Relaxed structures from a DFT study of Ta on S's site in free-standing monolayer 2H-WS2

They can include metastable forms and reference structures, such as a clean host or a free molecule. Learned potentials proposed many of the starting structures, and made any amorphous part.

A slab (S71TaW36, charge +2, net moment 1 μB), relaxed in r2SCAN+rVV10:
108
Lattice="19.0199 0 0 -9.5099 16.4717 0 0 0 19" pbc="T T F"
S 0.009 1.825 7.747
S 1.581 4.672 7.83
S 7.841 15.511 7.831
S 3.24 1.79 7.854
S 15.86 1.845 7.922
S -1.593 4.559 7.922
S 4.779 4.576 7.937
S 3.181 7.337 7.947
S -0.012 7.355 7.942
S 6.331 12.793 7.946
S 9.522 12.79 7.938
S -7.858 15.516 7.857
S 4.72 15.55 7.941
S 6.353 1.843 7.971
S 9.518 1.836 7.991
S 12.685 1.839 7.977
S 7.94 4.574 7.983
S 11.105 4.576 7.993
S 14.269 4.573 7.981
S -3.176 7.312 7.978
S 6.352 7.322 7.97
S 9.523 7.314 7.988
S 12.685 7.312 7.994
S -4.756 10.056 7.992
S -1.597 10.072 7.978
S 1.58 10.079 7.962
S 4.757 10.064 7.965
S 7.93 10.055 7.97
S 11.104 10.053 7.983
S -6.345 12.794 7.972
S -3.174 12.808 7.984
S -0.008 12.816 7.979
S 3.156 12.808 7.962
S -4.727 15.54 7.956
S -1.584 15.561 7.984
S 1.573 15.564 7.977
W 1.6 2.765 9.288
W 9.499 16.45 9.292
W -1.48 2.684 9.449
W 3.17 0 9.465
W 6.331 0.009 9.537
W 12.68 0.004 9.531
W 15.856 0.003 9.457
W 14.296 2.738 9.529
W 4.733 2.755 9.497
W -3.148 5.467 9.529
W 0 5.484 9.458
W 3.168 5.477 9.478
W 6.342 5.49 9.531
W -1.588 8.233 9.532
W 1.586 8.24 9.512
W 4.757 8.233 9.527
W 7.931 8.232 9.542
W -0.004 10.981 9.538
W 3.17 10.981 9.528
W 6.343 10.98 9.527
W 9.511 10.98 9.531
W -4.768 13.729 9.538
W -1.591 13.729 9.547
W 1.583 13.73 9.538
W 4.751 13.723 9.512
W 7.935 13.735 9.478
W 11.076 13.741 9.499
W 9.508 0.004 9.55
W 7.926 2.749 9.55
W 11.108 2.746 9.556
W 9.517 5.488 9.555
W 12.691 5.484 9.557
W -4.749 8.224 9.556
W 11.1 8.231 9.556
W -3.175 10.981 9.551
W 12.677 10.978 9.551
S 15.955 1.804 11.044
S -1.51 4.497 11.044
S 1.538 4.503 10.989
S 7.963 15.631 10.99
S 3.058 1.816 11.07
S 6.305 1.845 11.091
S 9.513 1.832 11.116
S 12.712 1.824 11.104
S 4.733 4.575 11.068
S 7.917 4.578 11.111
S 11.105 4.573 11.122
S 14.298 4.556 11.103
S -3.149 7.295 11.105
S 0.009 7.293 11.06
S 3.16 7.294 11.067
S 6.335 7.319 11.097
S 9.51 7.32 11.117
S 12.687 7.313 11.123
S -4.755 10.062 11.117
S -1.583 10.059 11.105
S 1.587 10.059 11.092
S 4.757 10.065 11.091
S 7.923 10.071 11.098
S 11.088 10.071 11.112
S -6.371 12.834 11.092
S -3.182 12.819 11.109
S 0.001 12.81 11.105
S 3.177 12.813 11.092
S 6.357 12.833 11.067
S 9.498 12.831 11.068
S -4.781 15.572 11.08
S -1.598 15.564 11.109
S 1.592 15.558 11.105
S 4.783 15.562 11.06
S -7.97 15.664 11.073
Ta 0.529 1.53 11.253

A slab (S71TaW36, net moment 1 μB), relaxed in r2SCAN+rVV10:
108
Lattice="19.0199 0 0 -9.5099 16.4717 0 0 0 19" pbc="T T F"
S -0.001 1.829 7.722
S 15.778 1.802 7.795
S -1.571 4.656 7.811
S -7.847 15.526 7.813
S 7.865 15.506 7.796
S 3.172 1.836 7.881
S 6.339 1.836 7.935
S 9.504 1.835 7.944
S 12.666 1.842 7.918
S 1.593 4.573 7.881
S 4.759 4.577 7.931
S 11.089 4.578 7.944
S 14.256 4.581 7.905
S -3.175 7.331 7.922
S 0.01 7.35 7.908
S 3.176 7.317 7.934
S 12.677 7.323 7.942
S -4.755 10.065 7.942
S -1.585 10.073 7.934
S 1.589 10.07 7.937
S 4.757 10.058 7.945
S 7.925 10.059 7.945
S 11.096 10.062 7.943
S -6.333 12.801 7.923
S -3.164 12.807 7.935
S -0.001 12.81 7.937
S 3.162 12.798 7.929
S 6.344 12.792 7.92
S 9.511 12.8 7.906
S -4.725 15.55 7.909
S 4.705 15.526 7.875
S -1.58 15.557 7.937
S 1.57 15.555 7.928
S 7.924 4.577 7.951
S 6.342 7.319 7.951
S 9.508 7.319 7.953
W 17.426 2.732 9.265
W 9.494 16.47 9.264
W 3.175 0.014 9.428
W 1.504 2.698 9.411
W 14.288 2.745 9.449
W -3.155 5.473 9.45
W 0.015 5.487 9.427
W 6.325 16.462 9.38
W 6.34 0.002 9.492
W 9.509 0.002 9.501
W 12.68 0.002 9.471
W 4.733 2.744 9.48
W 7.918 2.745 9.509
W 11.098 2.746 9.501
W 3.159 5.471 9.48
W 6.334 5.487 9.509
W 9.51 5.49 9.514
W 12.687 5.486 9.496
W -4.75 8.232 9.501
W -1.581 8.233 9.484
W 1.588 8.234 9.491
W 4.752 8.229 9.509
W 7.925 8.235 9.515
W 11.096 8.236 9.51
W -6.34 10.986 9.502
W -3.169 10.981 9.502
W 0.002 10.981 9.5
W 3.172 10.979 9.502
W 6.342 10.982 9.503
W 9.51 10.989 9.497
W -7.933 13.747 9.451
W -4.755 13.73 9.485
W -1.584 13.727 9.501
W 1.586 13.726 9.495
W 4.757 13.724 9.472
W 7.937 13.746 9.451
S 3.076 1.825 11.006
S 12.717 1.831 11.035
S 15.979 1.793 10.975
S -1.522 4.479 10.952
S 1.533 4.496 11.005
S 14.297 4.559 11.029
S -3.153 7.287 11.04
S 0.001 7.292 11.029
S -6.36 12.842 11.041
S 6.36 12.842 11.037
S 9.512 12.847 11.031
S -4.778 15.571 11.03
S 4.778 15.57 11.003
S -7.978 15.659 10.953
S 7.958 15.689 10.977
S 6.311 1.83 11.057
S 9.512 1.83 11.067
S 4.73 4.561 11.055
S 7.919 4.572 11.074
S 11.107 4.571 11.067
S 3.156 7.295 11.057
S 6.334 7.316 11.075
S 9.512 7.321 11.077
S 12.69 7.314 11.065
S -4.754 10.066 11.064
S -1.583 10.057 11.059
S 1.585 10.06 11.062
S 4.756 10.067 11.068
S 7.928 10.077 11.068
S 11.095 10.077 11.066
S -3.177 12.817 11.059
S 0.003 12.813 11.062
S 3.181 12.819 11.053
S -1.589 15.559 11.062
S 1.597 15.562 11.053
Ta -0.392 1.6 11.278

A slab (S71TaW36, net moment 1 μB), relaxed in r2SCAN+rVV10:
108
Lattice="19.0199 0 0 -9.5099 16.4717 0 0 0 19" pbc="T T F"
S 0.004 1.828 7.722
S 3.245 1.801 7.797
S 1.574 4.657 7.812
S -7.863 15.506 7.797
S 7.849 15.525 7.812
S 6.356 1.841 7.922
S 9.517 1.834 7.947
S 12.682 1.835 7.935
S 15.85 1.836 7.88
S -1.59 4.572 7.88
S 4.766 4.58 7.908
S 7.932 4.578 7.947
S 14.262 4.577 7.932
S -3.174 7.317 7.935
S -0.008 7.35 7.909
S 3.177 7.331 7.925
S 6.344 7.322 7.946
S -4.755 10.058 7.947
S -1.587 10.07 7.939
S 1.587 10.073 7.937
S 4.757 10.064 7.945
S 7.926 10.061 7.946
S 11.097 10.058 7.947
S -6.342 12.792 7.922
S -3.16 12.798 7.932
S 0.003 12.81 7.941
S 3.165 12.806 7.937
S 6.334 12.799 7.924
S 9.511 12.799 7.908
S -4.703 15.526 7.879
S 4.726 15.549 7.909
S -1.568 15.554 7.932
S 1.581 15.556 7.939
S 11.097 4.576 7.953
S 9.513 7.319 7.955
S 12.68 7.318 7.953
W 1.596 2.731 9.265
W -9.492 16.469 9.265
W 15.847 0.013 9.428
W -1.502 2.698 9.41
W -0.013 5.487 9.427
W -6.324 16.462 9.383
W 6.342 0.001 9.475
W 9.513 0.001 9.505
W 12.682 0.002 9.493
W 4.733 2.744 9.452
W 7.924 2.745 9.505
W 11.104 2.744 9.511
W 14.289 2.744 9.48
W -3.157 5.471 9.48
W 3.157 5.472 9.452
W 6.335 5.486 9.499
W 9.512 5.489 9.517
W 12.687 5.486 9.51
W -4.75 8.229 9.51
W -1.586 8.233 9.493
W 1.583 8.233 9.486
W 4.752 8.231 9.504
W 7.926 8.235 9.514
W 11.097 8.235 9.517
W -6.341 10.982 9.505
W -3.17 10.978 9.505
W 0 10.98 9.503
W 3.171 10.981 9.504
W 6.342 10.985 9.504
W 9.511 10.988 9.499
W -7.935 13.746 9.452
W -4.755 13.724 9.475
W -1.584 13.726 9.499
W 1.586 13.727 9.503
W 4.756 13.729 9.486
W 7.934 13.746 9.452
S 3.041 1.792 10.978
S 6.305 1.831 11.039
S 15.947 1.824 11.005
S -1.532 4.496 11.005
S 1.523 4.478 10.953
S 4.724 4.558 11.032
S 0 7.291 11.03
S 3.154 7.287 11.042
S -6.358 12.842 11.039
S 6.361 12.841 11.042
S 9.509 12.846 11.032
S -4.777 15.569 11.007
S 4.781 15.571 11.03
S -7.957 15.687 10.979
S 7.979 15.658 10.953
S 9.511 1.829 11.07
S 12.712 1.829 11.058
S 7.915 4.571 11.071
S 11.103 4.571 11.076
S 14.292 4.56 11.054
S -3.154 7.294 11.058
S 6.332 7.313 11.068
S 9.51 7.321 11.08
S 12.688 7.316 11.076
S -4.754 10.066 11.07
S -1.584 10.059 11.064
S 1.585 10.056 11.062
S 4.756 10.065 11.067
S 7.927 10.076 11.068
S 11.094 10.077 11.071
S -3.179 12.818 11.057
S -0.001 12.812 11.065
S 3.179 12.816 11.062
S -1.595 15.561 11.057
S 1.592 15.559 11.065
Ta 0.396 1.602 11.278

A slab (S71TaW36, charge +1), relaxed in r2SCAN+rVV10:
108
Lattice="19.0199 0 0 -9.5099 16.4717 0 0 0 19" pbc="T T F"
S -0.003 1.828 7.76
S -1.573 4.674 7.848
S -7.833 15.517 7.848
S 3.166 1.837 7.948
S 15.772 1.79 7.858
S 1.59 4.568 7.948
S 7.851 15.508 7.858
S 6.334 1.84 8.004
S 9.502 1.836 8.015
S 12.665 1.84 7.99
S 4.752 4.573 8.005
S 7.916 4.574 8.019
S 11.081 4.574 8.005
S 14.246 4.577 7.957
S -3.179 7.339 7.965
S 3.177 7.31 8.004
S 6.335 7.312 8.019
S 9.5 7.314 8.011
S 12.67 7.321 7.991
S 0.014 7.359 7.961
S -4.754 10.066 7.987
S -1.579 10.079 7.987
S 1.597 10.074 8.002
S 4.757 10.056 8.015
S 7.917 10.053 8.005
S 11.091 10.057 7.991
S -6.328 12.794 7.965
S -3.155 12.809 7.987
S 0.009 12.816 8.003
S 3.171 12.805 8.005
S 6.341 12.792 7.99
S 9.503 12.793 7.957
S -4.714 15.549 7.961
S 4.721 15.536 7.972
S -1.572 15.562 8.002
S 1.58 15.56 8.005
W 17.413 2.755 9.296
W 9.507 16.447 9.295
W 3.179 0.004 9.478
W 15.855 0.002 9.468
W 1.482 2.685 9.479
W 14.291 2.749 9.512
W -3.162 5.481 9.493
W 0.008 5.495 9.478
W 12.682 5.489 9.55
W -4.755 8.234 9.547
W -1.584 8.237 9.533
W -6.341 10.982 9.547
W -7.929 13.737 9.493
W -4.753 13.726 9.533
W 7.942 13.746 9.513
W 6.341 0.002 9.555
W 9.512 0.004 9.573
W 12.686 0.007 9.554
W 4.723 2.74 9.553
W 7.914 2.745 9.579
W 11.096 2.748 9.571
W 3.15 5.465 9.553
W 6.329 5.483 9.581
W 9.505 5.489 9.578
W 1.587 8.235 9.555
W 4.75 8.226 9.579
W 7.921 8.232 9.578
W 11.092 8.234 9.563
W -3.169 10.981 9.551
W 0.004 10.982 9.562
W 3.175 10.98 9.573
W 6.344 10.98 9.571
W 9.509 10.983 9.55
W -1.581 13.729 9.562
W 1.592 13.73 9.569
W 4.765 13.727 9.554
S -1.535 4.496 10.995
S -7.969 15.639 10.995
S 3.068 1.801 11.072
S 6.307 1.825 11.126
S 9.511 1.833 11.138
S 12.72 1.843 11.108
S 15.973 1.818 11.068
S 1.509 4.501 11.072
S 4.723 4.556 11.128
S 7.917 4.572 11.144
S 11.107 4.578 11.131
S 14.296 4.572 11.081
S -3.158 7.292 11.086
S -0.008 7.298 11.084
S 3.15 7.294 11.126
S 6.334 7.315 11.144
S 9.513 7.322 11.138
S 12.688 7.317 11.116
S -4.756 10.065 11.111
S -1.587 10.057 11.112
S 1.583 10.06 11.128
S 4.758 10.064 11.138
S 7.934 10.074 11.131
S 11.097 10.074 11.116
S -6.358 12.835 11.086
S -3.179 12.813 11.112
S 0.002 12.812 11.127
S 3.184 12.819 11.13
S 6.371 12.838 11.108
S 9.523 12.839 11.082
S -4.778 15.561 11.084
S -1.591 15.557 11.128
S 1.599 15.564 11.13
S 4.788 15.575 11.087
S 7.976 15.669 11.068
Ta -0.444 1.571 11.24

A slab (S71TaW36, charge +1), relaxed in HSE06:
108
Lattice="18.9535 0 0 -9.4768 16.4142 0 0 0 19" pbc="T T F"
S -0.001 1.823 7.759
S -1.568 4.658 7.845
S -7.806 15.463 7.845
S 3.155 1.832 7.944
S 15.714 1.784 7.854
S 1.585 4.551 7.945
S 7.823 15.452 7.853
S 6.312 1.835 8
S 9.469 1.83 8.01
S 12.621 1.834 7.986
S 4.736 4.558 8
S 7.888 4.559 8.014
S 11.042 4.559 8
S 14.196 4.562 7.954
S -3.167 7.314 7.961
S 0.014 7.333 7.956
S 3.165 7.284 8
S 6.313 7.287 8.014
S 9.467 7.289 8.006
S 12.626 7.296 7.987
S -4.738 10.031 7.982
S -1.573 10.044 7.981
S 1.591 10.039 7.996
S 4.74 10.021 8.01
S 7.89 10.019 8
S 11.052 10.022 7.987
S -6.306 12.75 7.961
S 6.319 12.748 7.986
S 9.47 12.748 7.954
S -3.144 12.765 7.982
S 0.009 12.772 7.997
S 3.159 12.761 8
S -4.698 15.495 7.957
S -1.567 15.508 7.997
S 1.575 15.506 8
S 4.705 15.483 7.967
W 17.351 2.744 9.289
W 9.472 16.389 9.289
W 3.167 0.005 9.47
W 6.319 0.002 9.545
W 12.641 0.007 9.545
W 15.801 0.003 9.46
W 1.479 2.677 9.47
W 4.707 2.732 9.545
W 14.24 2.741 9.505
W 3.14 5.446 9.545
W -3.152 5.463 9.486
W 0.008 5.476 9.47
W 12.637 5.47 9.541
W -4.738 8.206 9.538
W -1.579 8.209 9.524
W 1.581 8.206 9.545
W -6.319 10.944 9.538
W -3.158 10.943 9.541
W 9.476 10.945 9.541
W -7.901 13.688 9.486
W -4.736 13.678 9.524
W 4.748 13.679 9.545
W 7.914 13.697 9.504
W 9.479 0.004 9.564
W 7.887 2.736 9.57
W 11.057 2.739 9.562
W 6.307 5.465 9.572
W 9.472 5.47 9.569
W 4.733 8.197 9.57
W 7.894 8.204 9.569
W 11.053 8.205 9.554
W 0.004 10.944 9.552
W 3.164 10.942 9.563
W 6.322 10.942 9.561
W -1.576 13.681 9.552
W 1.586 13.682 9.559
S -1.53 4.48 10.983
S -7.941 15.585 10.983
S 3.06 1.794 11.059
S 6.286 1.819 11.112
S 9.477 1.826 11.124
S 12.674 1.836 11.095
S 15.916 1.812 11.055
S 1.504 4.488 11.059
S 4.708 4.542 11.116
S 7.89 4.556 11.131
S 11.068 4.562 11.117
S 14.245 4.558 11.069
S -3.148 7.268 11.073
S -0.008 7.273 11.07
S 3.139 7.27 11.112
S 6.312 7.29 11.13
S 9.48 7.297 11.124
S 12.644 7.293 11.103
S -4.739 10.031 11.097
S -1.582 10.022 11.098
S 1.578 10.025 11.113
S 4.741 10.03 11.124
S 7.906 10.039 11.117
S 11.058 10.039 11.103
S -6.335 12.79 11.073
S -3.167 12.769 11.098
S 0.001 12.767 11.113
S 3.172 12.774 11.115
S 6.348 12.793 11.094
S 9.49 12.793 11.069
S -4.762 15.507 11.07
S -1.585 15.503 11.113
S 1.593 15.51 11.115
S 4.772 15.521 11.073
S 7.948 15.613 11.054
Ta -0.446 1.564 11.241

A slab (S71TaW36, net moment 1 μB), relaxed in HSE06:
108
Lattice="18.9535 0 0 -9.4768 16.4142 0 0 0 19" pbc="T T F"
S 0 1.824 7.722
S 15.719 1.797 7.791
S -1.568 4.641 7.81
S 7.835 15.45 7.79
S -7.82 15.471 7.809
S 3.163 1.83 7.875
S 6.318 1.83 7.931
S 9.471 1.829 7.942
S 12.622 1.836 7.917
S 1.587 4.559 7.875
S 4.743 4.562 7.927
S 7.897 4.561 7.948
S 11.05 4.563 7.942
S 14.205 4.565 7.904
S -3.165 7.306 7.919
S 0.009 7.324 7.904
S 3.165 7.291 7.931
S 6.319 7.293 7.948
S 12.632 7.297 7.94
S -4.739 10.03 7.938
S -1.58 10.038 7.931
S 1.583 10.035 7.933
S 4.74 10.023 7.942
S 7.897 10.024 7.942
S 11.057 10.027 7.94
S 6.322 12.748 7.917
S -6.311 12.755 7.919
S -3.152 12.763 7.931
S -0.001 12.766 7.934
S 3.151 12.754 7.926
S 9.477 12.755 7.904
S -4.708 15.495 7.904
S -1.574 15.503 7.933
S 1.564 15.501 7.926
S 4.688 15.473 7.874
S 9.475 7.294 7.95
W 17.361 2.72 9.258
W 9.457 16.409 9.256
W 3.164 0.014 9.418
W 1.506 2.692 9.4
W 14.237 2.736 9.445
W -3.147 5.456 9.443
W 0.014 5.469 9.419
W -7.905 13.697 9.443
W 7.909 13.698 9.445
W 6.304 16.407 9.371
W 6.318 0.002 9.483
W 9.476 0.002 9.495
W 12.635 0.002 9.465
W 4.716 2.735 9.471
W 7.89 2.736 9.501
W 11.059 2.737 9.495
W 3.148 5.452 9.472
W 6.312 5.468 9.502
W 9.477 5.471 9.507
W 12.642 5.468 9.49
W -4.735 8.204 9.493
W -1.576 8.205 9.476
W 1.581 8.205 9.483
W 4.735 8.201 9.501
W 7.897 8.207 9.507
W 11.057 8.207 9.504
W -6.319 10.947 9.493
W -3.158 10.943 9.493
W 0.001 10.942 9.493
W 3.16 10.941 9.495
W 6.32 10.944 9.495
W 9.477 10.95 9.49
W -4.739 13.682 9.476
W -1.579 13.68 9.493
W 1.58 13.679 9.488
W 4.74 13.676 9.465
S -1.519 4.465 10.939
S -7.95 15.603 10.938
S 3.068 1.817 10.992
S 6.289 1.823 11.044
S 12.671 1.825 11.025
S 15.923 1.786 10.962
S 1.528 4.483 10.993
S 4.714 4.545 11.042
S 14.246 4.545 11.019
S -3.143 7.264 11.028
S 0.001 7.267 11.016
S 3.144 7.27 11.044
S -1.578 10.022 11.046
S 1.579 10.024 11.049
S -6.337 12.796 11.028
S -3.166 12.772 11.046
S 0.002 12.768 11.05
S 3.169 12.774 11.042
S 6.336 12.796 11.025
S 9.48 12.801 11.019
S -4.762 15.517 11.016
S -1.585 15.505 11.049
S 1.591 15.507 11.042
S 4.763 15.516 10.991
S 7.929 15.632 10.962
S 9.477 1.823 11.055
S 7.891 4.556 11.062
S 11.067 4.556 11.057
S 6.312 7.291 11.062
S 9.479 7.296 11.065
S 12.645 7.289 11.054
S -4.738 10.031 11.051
S 4.739 10.031 11.055
S 7.9 10.042 11.057
S 11.056 10.042 11.054
Ta -0.383 1.597 11.278

A slab (S71TaW36, charge -1), relaxed in r2SCAN+rVV10:
108
Lattice="19.0199 0 0 -9.5099 16.4717 0 0 0 19" pbc="T T F"
S 1.576 4.73 7.828
S 7.779 15.482 7.825
S 0.071 1.789 7.923
S 3.252 1.795 7.942
S 6.363 1.838 8.034
S 12.7 1.837 8.037
S 15.885 1.822 7.999
S -1.564 4.549 7.997
S 4.781 4.581 7.984
S 7.953 4.569 8.031
S 14.293 4.559 8.046
S -3.167 7.3 8.037
S 6.356 7.321 8.002
S 9.535 7.308 8.035
S -0.02 7.374 7.977
S 3.178 7.372 7.967
S 11.114 10.049 8.032
S -1.604 10.08 8.028
S 1.563 10.094 7.996
S 4.743 10.072 7.987
S 7.933 10.054 8.002
S -6.339 12.794 8.034
S -0.027 12.826 8.029
S 3.132 12.813 7.996
S 6.297 12.777 7.968
S 9.517 12.79 7.984
S -7.858 15.52 7.95
S -4.732 15.544 8.024
S 4.695 15.544 7.977
S 1.562 15.564 8.028
S 9.526 1.834 8.05
S 11.123 4.568 8.053
S 12.701 7.302 8.052
S -4.753 10.053 8.05
S -3.184 12.814 8.051
S -1.593 15.567 8.05
W 1.694 2.908 9.374
W 9.403 16.302 9.378
W -1.464 2.678 9.539
W 0.028 5.524 9.509
W 3.152 5.536 9.504
W 1.584 8.259 9.543
W 4.754 8.25 9.55
W 4.73 13.713 9.544
W 7.874 13.718 9.506
W 6.322 16.423 9.509
W 6.328 0.009 9.607
W 9.509 0.004 9.608
W 11.119 2.74 9.612
W 14.315 2.722 9.588
W 4.751 2.753 9.562
W 7.936 2.751 9.605
W -3.126 5.459 9.588
W 6.349 5.494 9.565
W 9.526 5.484 9.604
W 12.711 5.474 9.616
W -4.739 8.22 9.612
W -1.584 8.244 9.581
W 7.932 8.233 9.574
W 11.109 8.227 9.604
W -3.175 10.98 9.608
W -0.012 10.991 9.583
W 3.159 10.986 9.558
W 6.326 10.973 9.55
W 9.511 10.975 9.566
W 12.679 10.973 9.605
W -4.77 13.735 9.607
W -1.597 13.733 9.607
W 1.57 13.729 9.583
W 11.083 13.733 9.561
W -6.314 16.469 9.56
W 3.162 16.465 9.581
S 15.973 1.768 11.105
S 3.086 1.852 11.11
S -1.472 4.499 11.107
S 1.583 4.61 11.063
S 4.729 4.609 11.096
S 0.017 7.323 11.11
S 3.166 7.333 11.1
S 6.332 7.327 11.122
S 1.585 10.068 11.127
S 4.747 10.069 11.118
S 7.916 10.072 11.123
S 3.166 12.807 11.127
S 6.324 12.806 11.101
S 9.468 12.821 11.097
S 4.757 15.538 11.111
S 7.886 15.537 11.068
S -7.984 15.634 11.107
Ta 0.578 1.492 11.175
S 9.521 1.833 11.171
S 12.724 1.814 11.157
S 6.322 1.853 11.155
S 14.321 4.543 11.161
S 7.919 4.587 11.154
S 11.115 4.569 11.173
S -3.135 7.291 11.157
S 9.509 7.322 11.155
S 12.695 7.308 11.173
S -4.754 10.058 11.171
S -1.58 10.064 11.156
S 11.082 10.069 11.154
S -6.373 12.822 11.155
S -3.185 12.815 11.169
S -0.004 12.812 11.156
S -4.77 15.567 11.166
S -1.594 15.566 11.169
S 1.589 15.551 11.157

A slab (S71TaW36, charge -1, net moment 2 μB), relaxed in r2SCAN+rVV10:
108
Lattice="19.0199 0 0 -9.5099 16.4717 0 0 0 19" pbc="T T F"
S 0.019 1.819 7.729
S 3.248 1.8 7.794
S 1.568 4.666 7.79
S -7.863 15.503 7.797
S 7.84 15.525 7.791
S 6.364 1.836 7.912
S 9.519 1.832 7.941
S 12.684 1.835 7.929
S 15.858 1.835 7.881
S -1.586 4.567 7.88
S 4.765 4.581 7.894
S 7.935 4.576 7.936
S 11.1 4.575 7.947
S 14.265 4.575 7.926
S -3.172 7.316 7.929
S 3.174 7.338 7.911
S 6.342 7.323 7.934
S 9.514 7.318 7.947
S 12.683 7.316 7.947
S -0.011 7.359 7.892
S -4.753 10.057 7.941
S -1.588 10.073 7.932
S 1.582 10.077 7.927
S 4.753 10.067 7.932
S 7.924 10.062 7.934
S 11.099 10.056 7.937
S -6.335 12.787 7.913
S -3.164 12.802 7.93
S -0.002 12.812 7.935
S 3.159 12.808 7.927
S 6.327 12.798 7.911
S 9.51 12.798 7.895
S -4.715 15.533 7.883
S 4.717 15.546 7.893
S -1.574 15.555 7.93
S 1.578 15.556 7.932
W 1.613 2.758 9.258
W 9.512 16.444 9.261
W 15.837 -0.001 9.42
W -1.484 2.689 9.412
W 4.747 2.737 9.44
W -0.007 5.502 9.42
W 3.145 5.482 9.438
W -7.924 13.737 9.441
W 7.921 13.75 9.438
W -6.337 16.469 9.391
W 6.34 0.004 9.474
W 9.512 0 9.5
W 12.68 -0.001 9.484
W 7.926 2.744 9.496
W 11.106 2.743 9.504
W 14.292 2.741 9.472
W -3.153 5.47 9.471
W 6.335 5.485 9.484
W 9.513 5.488 9.508
W 12.69 5.484 9.504
W -4.748 8.228 9.504
W -1.585 8.236 9.484
W 1.58 8.237 9.474
W 4.749 8.234 9.491
W 7.923 8.236 9.502
W 11.099 8.234 9.509
W -6.339 10.98 9.497
W -3.169 10.979 9.5
W -0.001 10.982 9.497
W 3.167 10.982 9.494
W 6.338 10.986 9.491
W 9.511 10.987 9.485
W -4.759 13.725 9.474
W -1.587 13.727 9.496
W 1.583 13.727 9.496
W 4.751 13.729 9.474
S 3.041 1.814 10.973
S 6.308 1.832 11.036
S 15.959 1.816 10.995
S -1.519 4.489 10.995
S 1.52 4.49 10.953
S 4.72 4.561 11.012
S 14.299 4.556 11.048
S 0.001 7.299 11.026
S 3.152 7.292 11.033
S -6.358 12.837 11.036
S 6.356 12.841 11.033
S 9.505 12.847 11.014
S -4.784 15.573 11.009
S 4.774 15.566 11.026
S -7.976 15.677 10.975
S 7.967 15.652 10.953
S 9.512 1.83 11.063
S 12.715 1.827 11.05
S 7.913 4.572 11.06
S 11.104 4.57 11.069
S -3.151 7.292 11.05
S 6.329 7.312 11.054
S 9.508 7.321 11.068
S 12.689 7.314 11.069
S -4.754 10.065 11.064
S -1.583 10.059 11.058
S 1.584 10.057 11.053
S 4.753 10.066 11.055
S 7.926 10.079 11.054
S 11.091 10.077 11.06
S -3.181 12.818 11.053
S -0.002 12.812 11.06
S 3.177 12.816 11.053
S -1.597 15.563 11.053
S 1.592 15.558 11.058
Ta 0.445 1.581 11.271

A slab (S71TaW36, charge -1, net moment 2 μB), relaxed in HSE06:
108
Lattice="18.9535 0 0 -9.4768 16.4142 0 0 0 19" pbc="T T F"
S 0.009 1.818 7.719
S 3.238 1.797 7.788
S 1.566 4.639 7.8
S -7.836 15.447 7.789
S 7.823 15.475 7.801
S 6.343 1.83 7.903
S 9.485 1.826 7.931
S 12.634 1.827 7.918
S 15.789 1.826 7.864
S -1.585 4.563 7.863
S 4.747 4.566 7.896
S 7.903 4.563 7.933
S 11.056 4.561 7.937
S 14.209 4.563 7.912
S -3.163 7.295 7.918
S -0.006 7.334 7.886
S 3.165 7.304 7.916
S 6.319 7.299 7.936
S 9.477 7.295 7.944
S 12.634 7.294 7.937
S -4.736 10.023 7.931
S -1.579 10.037 7.924
S 1.582 10.038 7.925
S 4.74 10.03 7.936
S 7.895 10.028 7.936
S 11.056 10.024 7.933
S -6.311 12.742 7.903
S -3.146 12.754 7.916
S 0.004 12.764 7.927
S 3.155 12.761 7.926
S 6.313 12.757 7.916
S 9.475 12.755 7.896
S -4.691 15.475 7.867
S -1.562 15.498 7.916
S 1.575 15.499 7.924
S 4.703 15.488 7.887
W 1.593 2.728 9.257
W -9.462 16.407 9.26
W 15.776 0.005 9.41
W -1.502 2.691 9.384
W 4.733 2.727 9.431
W -0.013 5.486 9.409
W 3.138 5.455 9.439
W -7.892 13.687 9.431
W 7.901 13.705 9.439
W -6.309 16.408 9.369
W 6.324 0 9.455
W 9.48 -0.001 9.485
W 12.637 -0.001 9.472
W 7.899 2.734 9.484
W 11.064 2.734 9.489
W 14.236 2.734 9.454
W -3.147 5.454 9.453
W 6.312 5.467 9.48
W 9.478 5.47 9.498
W 12.642 5.468 9.488
W -4.733 8.201 9.489
W -1.578 8.207 9.471
W 1.575 8.205 9.47
W 4.733 8.203 9.491
W 7.895 8.208 9.498
W 11.058 8.207 9.498
W -6.315 10.942 9.484
W -3.157 10.941 9.484
W 0.001 10.942 9.486
W 3.159 10.943 9.49
W 6.319 10.949 9.491
W 9.477 10.95 9.481
W -4.735 13.673 9.455
W -1.577 13.677 9.48
W 1.581 13.678 9.486
W 4.738 13.683 9.47
S 3.037 1.799 10.939
S 1.502 4.458 10.943
S -7.936 15.62 10.94
S 7.946 15.618 10.944
S 6.29 1.819 11.017
S 9.479 1.822 11.045
S 12.668 1.823 11.03
S 15.896 1.818 10.973
S -1.523 4.476 10.973
S 4.707 4.538 11.006
S 14.244 4.543 11.026
S 7.887 4.554 11.046
S -3.142 7.267 11.03
S -0.003 7.272 11.013
S 3.139 7.261 11.025
S 6.308 7.286 11.048
S -4.735 10.03 11.044
S -1.578 10.023 11.04
S 1.578 10.021 11.041
S 4.738 10.031 11.048
S 7.901 10.044 11.048
S 11.056 10.043 11.046
S -6.328 12.792 11.017
S -3.166 12.773 11.032
S -0.001 12.767 11.043
S 3.167 12.773 11.041
S 6.337 12.801 11.026
S 9.48 12.804 11.006
S -4.763 15.516 10.982
S -1.589 15.506 11.032
S 1.586 15.505 11.04
S 4.757 15.516 11.014
S 11.065 4.555 11.05
S 9.476 7.296 11.056
S 12.644 7.29 11.05
Ta 0.353 1.627 11.281
